With rev-vdW-DF2, we obtain for Hf(N(CH3)2)2(NH2)Cp adsorbed on Hf/N-terminated HfN(100) a shortest Hf–N bond length between adsorbate and surface of 2.37 angstrom, a shortest hafnium-hafnium bond from adsorbate to surface of 3.23 angstrom, a shortest N–Hf bond length between adsorbate and surface of 2.25 angstrom, a largest Hf-N bond length inside the adsorbate of 2.44 angstrom, a largest C-N bond length inside the adsorbate of 1.48 angstrom and a largest Hf-C bond length inside the adsorbate of 2.58 angstrom.